Computed values

PET-OMat-S (machine-learned potential) gives Cu3Os (P4/mmm) an enthalpy of formation of 0.26 eV per atom.
revPBE gives Cu2InAlTe4 (I-4) (remark: doubtful: it includes the strain energy of another functional's geometry) an enthalpy of formation of -0.31 eV per atom.